Computed values

DFT (r2SCAN) run on UCo2Sn (space group Fm-3m) finished: modulus of elasticity in shear = 69.3 GPa, Young's modulus = 177 GPa